Compound; Space group; Method; Enthalpy of formation [eV/atom]
MgCu2SnSe3Te; No. 8; PET-OMat-S (machine-learned potential); -0.5